BeRaSiO$_{4}$ in Cm, monoclinic was studied in r2SCAN, where its CBM effective mass equals 0.44 m_e.
Zr5Al3C in P63/mcm was studied in r2SCAN, where its intensity reflection coefficient at 450 nm equals 51 %, its intensity reflection coefficient at 550 nm equals 50 %, its intensity reflection coefficient at 633 nm equals 53 % and its intensity reflection coefficient at 650 nm equals 55 %.
Within r2SCAN, sodalite-type Sr$_{4}$Al$_{6}$O$_{16}$S in I$\bar{4}$3m, cubic is found to have an energy spacing of the two uppermost valence bands of 0.34 eV.
La4SiAsTe2 in P2/m was studied in r²SCAN+rVV10, where its bandgap calculated with spin–orbit coupling (SOC) equals 0.00 eV.
Within r²SCAN+rVV10 shifted to the HSE06 gap, C16H12N2O in P1 is found to have a refractive index extrapolated to infinite wavelength of 1.77, a high-frequency dielectric constant ε$_{∞}$ of 3.15, a RI at 589 nm of 1.83, a static electronic birefringence of 0.254, a birefringence at 589 nm of 0.294 and an Abbe no. of 17.
Ni2Cu8Zn in C2/m was studied in r2SCAN, where its intensity reflection coefficient at 450 nm equals 59 %, its intensity reflection coefficient at 550 nm equals 63 %, its intensity reflection coefficient at 633 nm equals 66 % and its intensity reflection coefficient at 650 nm equals 66 %.
ordered BaMg$_{2}$In$_{1.5}$Al$_{0.5}$ in P$\bar{4}$m2, tetragonal was studied in r2SCAN, where its imaginary dielectric function ε$_{2}$ (interband only) at 0.5 eV equals 51, its imaginary dielectric function ε$_{2}$ (interband only) at 0.75 eV equals 30, its imaginary dielectric function ε$_{2}$ (interband only) at 1 eV equals 26, its imaginary dielectric function ε$_{2}$ (interband only) at 1.25 eV equals 14, its imaginary dielectric function ε$_{2}$ (interband only) at 1.5 eV equals 9.8 and its imaginary dielectric function ε$_{2}$ (interband only) at 2 eV equals 14.
Within r2SCAN, Ba3AuIn in Fmmm is found to have an In–In nearest-neighbor distance of 2.90 Å and a d$_{NN}$(Ba–Au) of 3.39 Å.
Within r2SCAN, AuZn2 in Cmcm is found to have an optical absorption per unit volume of a small spherical particle in water between 400 and 700 nm of 14 μm²/μm³ and an optical absorption per unit volume of a small spherical particle in water between 700 and 1350 nm of 2.9 μm²/μm³.
Within r²SCAN+rVV10, the 119Sn Mössbauer spectrum of ZrSnSe3 in Pnma is found to have a Sn isomer shift relative to CaSnO$_{3}$ or SnO$_{2}$ of 3.35 mm/s, a Sn quadrupole splitting of 0.88 mm/s, a Sn-site V$_{zz}$ of -10.1 ×10²¹ V/m² and a η of the EFG at Sn of 0.58.
Within r2SCAN, clathrate-II Na$_{2}$CsGe$_{17}$ is found to have an optical absorption per unit volume of a small spherical particle in water between 400 and 700 nm of 7.1 μm²/μm³ and an optical absorption per unit volume of a small spherical particle in water between 700 and 1350 nm of 12 μm²/μm³.
Within r²SCAN+U, Sn$_{2}$FeBa$_{3}$O$_{9}$ in P$\bar{3}$m1, trigonal is found to have a C$_{11}$ of 276 GPa, a C$_{12}$ of 93.2 GPa, a C$_{13}$ of 81.9 GPa, a C$_{33}$ of 278 GPa, a C$_{44}$ of 71.5 GPa and a C$_{14}$ of 17.6 GPa.
InAuPt in Pmc2$_{1}$, orthorhombic was studied in r2SCAN, where its orbital-resolved DOS at E$_{F}$ for Pt 5d (eV⁻¹ per Pt atom) equals 0.26, its orbital-resolved DOS at E$_{F}$ for Au 5d (eV⁻¹ per Au atom) equals 0.083, its orbital-resolved DOS at E$_{F}$ for In 5s (eV⁻¹ per In atom) equals 0.070 and its orbital-resolved DOS at E$_{F}$ for In 5p (eV⁻¹ per In atom) equals 0.35.
K3Mg2PaS6 in C2/m was studied in HSE06, where its calculated smallest direct band-gap energy E$_{g}$,dir equals 3.46 eV, its bandgap calculated with spin–orbit coupling (SOC) equals 3.29 eV and its calculated lowest direct bandgap including spin-orbit interaction equals 3.29 eV.
ZrHg$_{2}$S$_{2}$ in P$\bar{3}$m1, trigonal was studied in r²SCAN+rVV10, where its magnitude of C$_{Q}$(S) equals 1.67 MHz and its highest ν$_{NQR}$(S) equals 0.834 MHz.
K2Pt(CO3)2 in C2/m was studied in HSE06, where its calculated smallest direct band-gap energy E$_{g}$,dir equals 3.20 eV, its bandgap calculated with spin–orbit coupling (SOC) equals 3.22 eV and its calculated lowest direct bandgap including spin-orbit interaction equals 3.25 eV.